DFT results

r2SCAN+rVV10 gives monoclinic Ni2FeSe6 (C2/m, #12) a Ni-site Vzz of 1.49 ×10²¹ V/m², a ηQ(Ni) of 0.38, a magnitude of CQ(Ni) of 5.82 MHz, a highest Ni NQR frequency of 2.98 MHz, a Fe-site Vzz of -10.3 ×10²¹ V/m² and a ηQ(Fe) of 0.61.

DFT (r2SCAN) gives tetragonal NbIr5Al4 (P4/mmm, #123) a Nb-site Vzz of 0.52 ×10²¹ V/m², a magnitude of CQ(Nb) of 4.00 MHz and a highest Nb NQR frequency of 0.666 MHz.

DFT (r2SCAN) gives rhombohedral BaLa2Ir (R-3m, #166) a Ba-site Vzz of -3.31 ×10²¹ V/m², a magnitude of CQ(Ba) of 18.9 MHz and a highest Ba NQR frequency of 9.45 MHz.

r2SCAN+rVV10 gives monoclinic KAuHfTe3 (P21/m, #11) an Au-site Vzz of 4.88 ×10²¹ V/m² and a ηQ(Au) of 0.65.

r2SCAN+rVV10 predicts that monoclinic C2H4Cl2HgN4 (P21/c, #14) has a Hg-site Vzz of -44.7 ×10²¹ V/m², a ηQ(Hg) of 0.16, a magnitude of CQ(Hg) of 418 MHz and a highest Hg NQR frequency of 210 MHz.

DFT (r2SCAN) predicts that Y4RuAu (C2/c) has an Au-site Vzz of 14.8 ×10²¹ V/m² and a ηQ(Au) of 0.90.

DFT (r2SCAN) gives tetragonal YIrIn5 (P4/mmm, #123) an Ir-site Vzz of 4.42 ×10²¹ V/m², a ηQ(Ir) of 0.00, a magnitude of CQ(Ir) of 87.2 MHz and a highest Ir NQR frequency of 43.6 MHz.

DFT (r2SCAN) predicts that trigonal SrMgAu2Ge2 (P-3m1, #164) has an Au-site Vzz of 23.0 ×10²¹ V/m² and a ηQ(Au) of 0.00.

DFT (r2SCAN) gives monoclinic Ba2Ir2Al3 (C2/m, #12) an Ir-site Vzz of -30.8 ×10²¹ V/m² and a ηQ(Ir) of 0.96.

DFT (r2SCAN) gives tetragonal V6Au2CN (P4/mmm, #123) an Au-site Vzz of 2.65 ×10²¹ V/m², a ηQ(Au) of 0.83, a magnitude of CQ(Au) of 35.0 MHz and a highest Au NQR frequency of 19.4 MHz.

DFT (r2SCAN) predicts that hexagonal LaAuGe (P-6m2, #187) has an Au-site Vzz of 40.3 ×10²¹ V/m² and a ηQ(Au) of 0.00.

DFT (r2SCAN) predicts that Ce4N2S3 (C2/m) has a N-site Vzz of -1.46 ×10²¹ V/m², a ηQ(N) of 0.31, a magnitude of CQ(N) of 0.724 MHz and a highest N NQR frequency of 0.599 MHz.

r2SCAN+rVV10 gives trigonal Cs2LiIrBr6 (P-3m1, #164) an Ir-site Vzz of 0.34 ×10²¹ V/m², a ηQ(Ir) of 0.00, a magnitude of CQ(Ir) of 6.67 MHz and a highest Ir NQR frequency of 3.34 MHz.

DFT (r2SCAN) gives monoclinic GaIrO4 (P21/c, #14) an Ir-site Vzz of 28.3 ×10²¹ V/m² and a ηQ(Ir) of 0.69.

DFT (r2SCAN) predicts that monoclinic Ru4RhPt (C2/m, #12) has a Pt-site Vzz of 1.85 ×10²¹ V/m² and a ηQ(Pt) of 0.19.

DFT (r2SCAN) predicts that Pt2NbGe (Pmma) has a Pt-site Vzz of 12.6 ×10²¹ V/m² and a ηQ(Pt) of 0.84.